DFT results

Within scalar-relativistic r²SCAN, an isolated pair of neutral Lu and Hf atoms (lowest electronic state found, head-on collision, by centre-of-mass energy) (remark: not checked against measurements; lacks spin-orbit coupling, which matters here) is found to have a minimum interatomic separation R_min in a collision at 1 eV of 2.024 Å, a minimum interatomic separation R_min in a collision at 3 eV of 1.893 Å, a minimum interatomic separation R_min in a collision at 10 eV of 1.680 Å, a minimum interatomic separation R_min in a collision at 30 eV of 1.451 Å and a minimum interatomic separation R_min in a collision at 100 eV of 1.190 Å. a neutral P atom interacting with a neutral Bi atom in vacuum (lowest state found, head-on (180° c.m. scattering), c.m. energies) was studied in scalar-relativistic PBE0 (remark: not checked against measurements; lacks spin-orbit coupling, which matters here), where its minimum interatomic separation R_min in a collision at 1 eV equals 1.828 Å, its minimum interatomic separation R_min in a collision at 3 eV equals 1.757 Å, its minimum interatomic separation R_min in a collision at 10 eV equals 1.607 Å, its minimum interatomic separation R_min in a collision at 30 eV equals 1.393 Å and its minimum interatomic separation R_min in a collision at 100 eV equals 1.103 Å. Within scalar-relativistic PBE0, an isolated pair of neutral P and Nb atoms (lowest electronic state found, head-on collision, by centre-of-mass energy) (remark: not checked against measurements) is found to have a minimum interatomic separation R_min in a collision at 1000 eV of 0.526 Å and a minimum interatomic separation R_min in a collision at 3000 eV of 0.3548 Å. a neutral Hf atom interacting with a neutral Pb atom in vacuum (lowest state found, head-on (180° c.m. scattering), c.m. energies) was studied in scalar-relativistic ωB97M-V (remark: not checked against measurements; lacks spin-orbit coupling, which matters here), where its minimum interatomic separation R_min in a collision at 1 eV equals 2.146 Å, its minimum interatomic separation R_min in a collision at 3 eV equals 2.034 Å, its minimum interatomic separation R_min in a collision at 10 eV equals 1.828 Å, its minimum interatomic separation R_min in a collision at 30 eV equals 1.584 Å and its minimum interatomic separation R_min in a collision at 100 eV equals 1.287 Å. Within scalar-relativistic PBE0, a neutral Mn atom interacting with a neutral Pt atom in vacuum (lowest state found, head-on (180° c.m. scattering), c.m. energies) (remark: not checked against measurements) is found to have a minimum interatomic separation R_min in a collision at 300 eV of 0.859 Å, a minimum interatomic separation R_min in a collision at 1000 eV of 0.646 Å and a minimum interatomic separation R_min in a collision at 3000 eV of 0.4673 Å. Within scalar-relativistic MP2, a neutral Sc atom interacting with a neutral Mo atom in vacuum (lowest state found, head-on (180° c.m. scattering), c.m. energies) (remark: not checked against measurements) is found to have a minimum interatomic separation R_min in a collision at 100 eV of 1.019 Å, a minimum interatomic separation R_min in a collision at 300 eV of 0.803 Å and a minimum interatomic separation R_min in a collision at 1000 eV of 0.575 Å. an isolated pair of neutral B and Ar atoms (lowest electronic state found, head-on collision, by centre-of-mass energy) was studied in scalar-relativistic PBE0 (remark: not checked against measurements), where its minimum interatomic separation R_min in a collision at 1 eV equals 1.924 Å, its minimum interatomic separation R_min in a collision at 3 eV equals 1.561 Å, its minimum interatomic separation R_min in a collision at 10 eV equals 1.237 Å, its minimum interatomic separation R_min in a collision at 30 eV equals 0.992 Å, its minimum interatomic separation R_min in a collision at 100 eV equals 0.731 Å and its minimum interatomic separation R_min in a collision at 300 eV equals 0.4824 Å. an isolated pair of neutral He and Cd atoms (lowest electronic state found, head-on collision, by centre-of-mass energy) was studied in scalar-relativistic LDA (remark: not checked against measurements), where its minimum interatomic separation R_min in a collision at 1000 eV equals 0.2782 Å and its minimum interatomic separation R_min in a collision at 3000 eV equals 0.157 Å. an isolated pair of neutral Tc and Te atoms (lowest electronic state found, head-on collision, by centre-of-mass energy) was studied in scalar-relativistic MP2 (remark: not checked against measurements), where its minimum interatomic separation R_min in a collision at 1000 eV equals 0.710 Å and its minimum interatomic separation R_min in a collision at 3000 eV equals 0.510 Å. Within scalar-relativistic ωB97M-V, a neutral Xe atom interacting with a neutral La atom in vacuum (lowest state found, head-on (180° c.m. scattering), c.m. energies) (remark: not checked against measurements) is found to have a minimum interatomic separation R_min in a collision at 1 eV of 2.721 Å, a minimum interatomic separation R_min in a collision at 3 eV of 2.430 Å, a minimum interatomic separation R_min in a collision at 10 eV of 2.076 Å, a minimum interatomic separation R_min in a collision at 30 eV of 1.743 Å, a minimum interatomic separation R_min in a collision at 100 eV of 1.370 Å and a minimum interatomic separation R_min in a collision at 300 eV of 1.039 Å. Within scalar-relativistic Hartree-Fock, a neutral Ag atom interacting with a neutral Cs atom in vacuum (lowest state found, head-on (180° c.m. scattering), c.m. energies) (remark: not checked against measurements) is found to have a minimum interatomic separation R_min in a collision at 1 eV of 2.564 Å, a minimum interatomic separation R_min in a collision at 3 eV of 2.238 Å, a minimum interatomic separation R_min in a collision at 10 eV of 1.863 Å, a minimum interatomic separation R_min in a collision at 30 eV of 1.553 Å, a minimum interatomic separation R_min in a collision at 100 eV of 1.247 Å and a minimum interatomic separation R_min in a collision at 300 eV of 0.998 Å. Within scalar-relativistic Hartree-Fock, a neutral Li atom interacting with a neutral I atom in vacuum (lowest state found, head-on (180° c.m. scattering), c.m. energies) (remark: not checked against measurements) is found to have a minimum interatomic separation R_min in a collision at 1000 eV of 0.3402 Å and a minimum interatomic separation R_min in a collision at 3000 eV of 0.2063 Å. Within scalar-relativistic MP2, a neutral H atom interacting with a neutral Sc atom in vacuum (lowest state found, head-on (180° c.m. scattering), c.m. energies) (remark: not checked against measurements) is found to have a minimum interatomic separation R_min in a collision at 1000 eV of 0.1379 Å and a minimum interatomic separation R_min in a collision at 3000 eV of 0.0658 Å. a neutral Mn atom interacting with a neutral Ga atom in vacuum (lowest state found, head-on (180° c.m. scattering), c.m. energies) was studied in scalar-relativistic MP2 (remark: not checked against measurements), where its minimum interatomic separation R_min in a collision at 3000 eV equals 0.3778 Å. a neutral Cd atom interacting with a neutral Pt atom in vacuum (lowest state found, head-on (180° c.m. scattering), c.m. energies) was studied in scalar-relativistic PBE0 (remark: not checked against measurements; lacks spin-orbit coupling, which matters here), where its minimum interatomic separation R_min in a collision at 1 eV equals 2.042 Å, its minimum interatomic separation R_min in a collision at 3 eV equals 1.933 Å, its minimum interatomic separation R_min in a collision at 10 eV equals 1.744 Å, its minimum interatomic separation R_min in a collision at 30 eV equals 1.521 Å and its minimum interatomic separation R_min in a collision at 100 eV equals 1.247 Å. Within scalar-relativistic ωB97M-V, an isolated pair of neutral Pd and Bi atoms (lowest electronic state found, head-on collision, by centre-of-mass energy) (remark: not checked against measurements) is found to have a minimum interatomic separation R_min in a collision at 300 eV of 1.019 Å, a minimum interatomic separation R_min in a collision at 1000 eV of 0.763 Å and a minimum interatomic separation R_min in a collision at 3000 eV of 0.560 Å. Within scalar-relativistic PBE0, a neutral K atom interacting with a neutral Se atom in vacuum (lowest state found, head-on (180° c.m. scattering), c.m. energies) (remark: not checked against measurements) is found to have a minimum interatomic separation R_min in a collision at 1 eV of 2.001 Å, a minimum interatomic separation R_min in a collision at 3 eV of 1.872 Å, a minimum interatomic separation R_min in a collision at 10 eV of 1.624 Å, a minimum interatomic separation R_min in a collision at 30 eV of 1.336 Å, a minimum interatomic separation R_min in a collision at 100 eV of 1.043 Å and a minimum interatomic separation R_min in a collision at 300 eV of 0.774 Å. an isolated pair of neutral Ni and Kr atoms (lowest electronic state found, head-on collision, by centre-of-mass energy) was studied in scalar-relativistic CCSD(T) (remark: not checked against measurements), where its minimum interatomic separation R_min in a collision at 3 eV equals 1.759 Å, its minimum interatomic separation R_min in a collision at 10 eV equals 1.503 Å, its minimum interatomic separation R_min in a collision at 30 eV equals 1.268 Å, its minimum interatomic separation R_min in a collision at 100 eV equals 1.009 Å, its minimum interatomic separation R_min in a collision at 300 eV equals 0.799 Å and its minimum interatomic separation R_min in a collision at 1000 eV equals 0.582 Å. a neutral H atom interacting with a neutral Ag atom in vacuum (lowest state found, head-on (180° c.m. scattering), c.m. energies) was studied in scalar-relativistic Hartree-Fock (remark: not checked against measurements), where its minimum interatomic separation R_min in a collision at 1000 eV equals 0.1945 Å and its minimum interatomic separation R_min in a collision at 3000 eV equals 0.1044 Å. Within scalar-relativistic LDA, a neutral V atom interacting with a neutral Sr atom in vacuum (lowest state found, head-on (180° c.m. scattering), c.m. energies) (remark: not checked against measurements) is found to have a minimum interatomic separation R_min in a collision at 1 eV of 1.908 Å, a minimum interatomic separation R_min in a collision at 3 eV of 1.766 Å, a minimum interatomic separation R_min in a collision at 10 eV of 1.545 Å, a minimum interatomic separation R_min in a collision at 30 eV of 1.311 Å, a minimum interatomic separation R_min in a collision at 100 eV of 1.041 Å and a minimum interatomic separation R_min in a collision at 300 eV of 0.807 Å. a neutral V atom interacting with a neutral Zr atom in vacuum (lowest state found, head-on (180° c.m. scattering), c.m. energies) was studied in scalar-relativistic PBE0 (remark: not checked against measurements), where its minimum interatomic separation R_min in a collision at 1 eV equals 1.629 Å, its minimum interatomic separation R_min in a collision at 3 eV equals 1.559 Å, its minimum interatomic separation R_min in a collision at 10 eV equals 1.423 Å, its minimum interatomic separation R_min in a collision at 30 eV equals 1.245 Å, its minimum interatomic separation R_min in a collision at 100 eV equals 1.015 Å and its minimum interatomic separation R_min in a collision at 300 eV equals 0.802 Å. a neutral N atom interacting with a neutral W atom in vacuum (lowest state found, head-on (180° c.m. scattering), c.m. energies) was studied in scalar-relativistic PBE0 (remark: not checked against measurements; lacks spin-orbit coupling, which matters here), where its minimum interatomic separation R_min in a collision at 1 eV equals 1.300 Å, its minimum interatomic separation R_min in a collision at 3 eV equals 1.266 Å, its minimum interatomic separation R_min in a collision at 10 eV equals 1.180 Å, its minimum interatomic separation R_min in a collision at 30 eV equals 1.044 Å and its minimum interatomic separation R_min in a collision at 100 eV equals 0.850 Å. Within scalar-relativistic r²SCAN, a neutral Be atom interacting with a neutral F atom in vacuum (lowest state found, head-on (180° c.m. scattering), c.m. energies) (remark: not checked against measurements) is found to have a minimum interatomic separation R_min in a collision at 1000 eV of 0.1893 Å and a minimum interatomic separation R_min in a collision at 3000 eV of 0.0983 Å. a neutral Ar atom interacting with a neutral Lu atom in vacuum (lowest state found, head-on (180° c.m. scattering), c.m. energies) was studied in scalar-relativistic ωB97M-V (remark: not checked against measurements), where its minimum interatomic separation R_min in a collision at 1000 eV equals 0.589 Å and its minimum interatomic separation R_min in a collision at 3000 eV equals 0.419 Å. Within scalar-relativistic PBE0, a neutral Hf atom interacting with a neutral Au atom in vacuum (lowest state found, head-on (180° c.m. scattering), c.m. energies) (remark: not checked against measurements) is found to have a minimum interatomic separation R_min in a collision at 300 eV of 0.998 Å, a minimum interatomic separation R_min in a collision at 1000 eV of 0.767 Å and a minimum interatomic separation R_min in a collision at 3000 eV of 0.582 Å. Within scalar-relativistic r²SCAN, an isolated pair of neutral Pd and Ba atoms (lowest electronic state found, head-on collision, by centre-of-mass energy) (remark: not checked against measurements) is found to have a minimum interatomic separation R_min in a collision at 1000 eV of 0.724 Å and a minimum interatomic separation R_min in a collision at 3000 eV of 0.524 Å. a neutral P atom interacting with a neutral Zn atom in vacuum (lowest state found, head-on (180° c.m. scattering), c.m. energies) was studied in scalar-relativistic MP2 (remark: not checked against measurements), where its minimum interatomic separation R_min in a collision at 1 eV equals 1.870 Å, its minimum interatomic separation R_min in a collision at 3 eV equals 1.680 Å, its minimum interatomic separation R_min in a collision at 10 eV equals 1.431 Å, its minimum interatomic separation R_min in a collision at 30 eV equals 1.176 Å, its minimum interatomic separation R_min in a collision at 100 eV equals 0.899 Å and its minimum interatomic separation R_min in a collision at 300 eV equals 0.690 Å. Within scalar-relativistic MP2, an isolated pair of neutral C and Rh atoms (lowest electronic state found, head-on collision, by centre-of-mass energy) (remark: not checked against measurements) is found to have a minimum interatomic separation R_min in a collision at 3 eV of 1.173 Å, a minimum interatomic separation R_min in a collision at 10 eV of 1.095 Å, a minimum interatomic separation R_min in a collision at 30 eV of 0.969 Å, a minimum interatomic separation R_min in a collision at 100 eV of 0.790 Å, a minimum interatomic separation R_min in a collision at 300 eV of 0.609 Å and a minimum interatomic separation R_min in a collision at 1000 eV of 0.4051 Å. Within scalar-relativistic PBE0, a neutral F atom interacting with a neutral Br atom in vacuum (lowest state found, head-on (180° c.m. scattering), c.m. energies) (remark: not checked against measurements) is found to have a minimum interatomic separation R_min in a collision at 1 eV of 1.391 Å, a minimum interatomic separation R_min in a collision at 3 eV of 1.332 Å, a minimum interatomic separation R_min in a collision at 10 eV of 1.209 Å, a minimum interatomic separation R_min in a collision at 30 eV of 1.049 Å, a minimum interatomic separation R_min in a collision at 100 eV of 0.845 Å and a minimum interatomic separation R_min in a collision at 300 eV of 0.644 Å. a neutral B atom interacting with a neutral Al atom in vacuum (lowest state found, head-on (180° c.m. scattering), c.m. energies) was studied in scalar-relativistic LDA (remark: not checked against measurements), where its minimum interatomic separation R_min in a collision at 1000 eV equals 0.2581 Å and its minimum interatomic separation R_min in a collision at 3000 eV equals 0.1387 Å. Within scalar-relativistic PBE0, a neutral Rb atom interacting with a neutral Hg atom in vacuum (lowest state found, head-on (180° c.m. scattering), c.m. energies) (remark: not checked against measurements) is found to have a minimum interatomic separation R_min in a collision at 1000 eV of 0.719 Å and a minimum interatomic separation R_min in a collision at 3000 eV of 0.523 Å. Within scalar-relativistic r²SCAN, a neutral Cs atom interacting with a neutral Os atom in vacuum (lowest state found, head-on (180° c.m. scattering), c.m. energies) (remark: not checked against measurements; lacks spin-orbit coupling, which matters here) is found to have a minimum interatomic separation R_min in a collision at 1 eV of 2.112 Å, a minimum interatomic separation R_min in a collision at 3 eV of 1.960 Å, a minimum interatomic separation R_min in a collision at 10 eV of 1.762 Å, a minimum interatomic separation R_min in a collision at 30 eV of 1.541 Å and a minimum interatomic separation R_min in a collision at 100 eV of 1.270 Å.